Li8O(BO3)2 (P-1) by r²SCAN => ΔE$_{f}$ -2.31 eV per atom
Ir-Sn compound IrSn (Pm$\bar{3}$m) by GGA-PBE => ΔE$_{f}$ 0.13 eV per atom
chalcopyrite CuGaSe$_{2}$ (I$\bar{4}$2d) by HSE06 => computed minimum vertical gap between the valence and conduction bands 1.35 eV; vs experiment: band gap 1.7 eV (chalcopyrite)
Ba$_{2}$Cr$_{5}$O$_{10}$ (barium chromium oxide) (C2/m) by r²SCAN => computed E$_{g}$ 0.00 eV
Y$_{2}$Se$_{3}$ (yttrium selenide) (Fddd) by r²SCAN => magnetic moment 0.00 Bohr magnetons per atom
LiFeN (lithium iron nitride) (Pnma) by r²SCAN+rVV10 => V/N 11.1 Å³ per atom
Ge$_{3}$Ni$_{3}$RhSb (Pm) by r²SCAN => magnetic moment 0.00 Bohr magnetons per atom
Hf2Al3C4 (P63/mmc) by PBEsol, harmonic => softest optical mode frequency at q = 0 in GGA-PBEsol (negative if unstable) 54 1/cm, highest zone-centre vibrational frequency in PBEsol neglecting LO–TO splitting 812 1/cm, minimum phonon wavenumber over wave vectors that double the unit cell (DFT-PBEsol, negative when imaginary) -34 1/cm, GGA-PBEsol frequency of the leading phonon instability (negative, 0 if absent) -55 1/cm, upper edge of the PBEsol phonon spectrum 843 1/cm
Ca$_{2}$ZnSi$_{3}$ (calcium zinc silicide) (Fmmm) by r²SCAN => ΔE$_{f}$ -0.50 eV per atom
Mn-Fe-Ga compound MnFe$_{6}$Ga (Fm$\bar{3}$m) by r²SCAN => maximum atomic magnetic moment μ$_{max}$ 3.80 μ_B, saturation magnetic polarisation J$_{s}$ 1.24 T, magnitude of the spin polarization at the Fermi level 68 %, energy gain of the FM state over the most stable alternative spin configuration -30.4 meV per magnetic atom
AgAuSe$_{3}$ (silver gold selenide) (C2/c) by HSE06 => computed E$_{g}$ 1.14 eV
MgNd$_{2}$O$_{6}$Si (P2$_{1}$/c) by GGA-PBE => volumetric mass density 6.53 g/cm^3, signed distance to the hull of all other phases (positive above) 69 meV atom⁻¹
Bi$_{4}$Se$_{3}$Te$_{3}$ (R3m) by r²SCAN+D4 => magnetic moment 0.00 Bohr magnetons per atom
LiY2PO6 (P21/c) by r²SCAN => V/N 9.9 Å³ per atom
Cs2AgTcCl6 (Fm-3m) by HSE06 => computed minimum vertical gap between the valence and conduction bands 1.75 eV
PbAl$_{2}$Te$_{4}$ (lead aluminum telluride) (P4/nbm) by r²SCAN+rVV10 => ΔE$_{f}$ -0.51 eV per atom
NaWF6 (C2/m) by r²SCAN+U (remark: the magnetic order is undecided) => maximum atomic magnetic moment μ$_{max}$ 0.45 μ_B, saturation magnetic polarisation J$_{s}$ 0.09 T, energy gain of the FM state over the most stable alternative spin configuration 0.0 meV per magnetic atom
Ac$_{2}$Pt$_{3}$Si$_{5}$ (actinium platinum silicide) (Ibam) by r²SCAN => V/N 19.0 Å³ per atom
SrPbLu$_{2}$O$_{6}$ (strontium lead lutetium oxide) (R3) by G0W0 with spin-orbit coupling => computed E$_{g}$ 3.78 eV
Ag2S4O13 (C2) by r²SCAN+rVV10 => volumetric mass density 3.35 g/cm^3, signed distance to the hull of all other phases (positive above) 43 meV atom⁻¹, crystal binding energy relative to isolated atoms 4.03 eV per atom
KCaBiF$_{6}$ (potassium calcium bismuth fluoride) (P$\bar{6}$) by HSE06 => ΔE$_{f}$ -3.08 eV per atom
NaFe2O2N (Cm) by r²SCAN => computed E$_{g}$ 1.19 eV
Th-Co-Au-Pb compound Th$_{13}$Co$_{8}$Au$_{6}$Pb$_{13}$ (R3) by r²SCAN => maximum atomic magnetic moment μ$_{max}$ 1.63 μ_B, energy gain of the FM state over the most stable alternative spin configuration -7 meV per magnetic atom
AlO$_{3}$Sb (P$\bar{3}$1m) by GGA-PBE => volumetric mass density 3.36 g/cm^3, signed distance to the hull of all other phases (positive above) 1 meV atom⁻¹, crystal binding energy relative to isolated atoms 5.25 eV per atom